Computed values

Pb3VO5 (space group I4/mcm)
functional: WC
remark: doubtful: it includes the strain energy of another functional's geometry
formation energy: -1.58 eV/atom

Mn2SiWO7 (space group Cm)
functional: PBEsol
formation energy: -2.07 eV/atom

Ge2SiN4 (space group R3m)
functional: PBE
formation energy: -0.21 eV/atom

CuCrTiSe4 (space group Ima2)
functional: PBEsol
formation energy: -0.70 eV/atom

BaFe9P5 (space group P6_3/mmc)
functional: PBE
formation energy: -0.53 eV/atom

MgGeO2 (space group Cmc2_1)
functional: rev-vdW-DF2
formation energy: -1.91 eV/atom

RbKO8Br2 (space group R3m)
functional: MACE-MPA-0 (machine-learned potential)
remark: doubtful: it includes the strain energy of another functional's geometry
formation energy: -0.52 eV/atom

Sn5Ge3 (space group Cm), Cm order with 38% unlike pairs
functional: PBEsol
formation energy: 0.08 eV/atom

Ba2CdHgSe4 (space group Pmn21)
functional: TPSS
remark: doubtful: it includes the strain energy of another functional's geometry
formation energy: -1.27 eV/atom

Fe2Pt3Ni3 (space group P-4m2)
functional: MACE-MPA-0 (machine-learned potential)
formation energy: -0.19 eV/atom

LaTiO3 (space group P3m1)
functional: PBE
formation energy: -3.03 eV/atom

ZnHg3Se4 (space group P-43m)
functional: PBEsol
formation energy: -0.31 eV/atom

LaNbO4 (space group P2/c)
functional: PBEsol
formation energy: -3.26 eV/atom

TaReS2Se2 (space group P3m1)
functional: PBE+D3(BJ)
formation energy: -0.63 eV/atom

Nb5S4 (space group I4/m)
functional: r2SCAN+rVV10
remark: doubtful: it includes the strain energy of another functional's geometry
formation energy: -1.04 eV/atom

ZrW3Si4 (space group Pmm2)
functional: PBEsol
formation energy: -0.19 eV/atom